{"compound": "C on N's site with added H near the interface of Al2O3 on GaN(0001)", "system": "4.1 Å from the Al2O3/Ga-face GaN(0001) interface (interface 1), on the GaN side", "method": "HISS", "remark": "one site in one model; the same calculation in HSE06 missed its lab check", "+1/0 CTL relative to the GaN VBM [eV]": 0.24}